Calculated properties

At the r²SCAN+rVV10 level, one Mg atom on free-standing graphene with a six-atom hole (one ring) whose 6 rim atoms each carry one F (where it lands) (remark: the spin state depends on the k-mesh) shows a Hirshfeld-partitioned spin magnetization on Mg of 0.83 μ_B and a M_tot of 1.32 μ_B.
At the r²SCAN+rVV10 level, single Mg atom on freestanding 1T-TiS2 monolayer with one S vacancy in the top S layer (where it lands from below) (remark: the spin state depends on the k-mesh) shows a Hirshfeld-partitioned spin magnetization on Mg of 0.00 μ_B and a M_tot of 3.47 μ_B.
At the r²SCAN+rVV10 level, one Mg atom on free-standing pristine monolayer 1T-ZrS2 (where it lands) (remark: the spin state depends on the k-mesh) shows a Hirshfeld-partitioned spin magnetization on Mg of 0.02 μ_B and a M_tot of 2 μ_B.
At the r²SCAN+rVV10 level, single Mg atom on freestanding 1T-HfS2 monolayer with two S vacancies at nearest sites on opposite faces (at the transition state for passing through) (remark: the spin state depends on the k-mesh) shows a Hirshfeld-partitioned spin magnetization on Mg of 0.00 μ_B and a M_tot of 0 μ_B.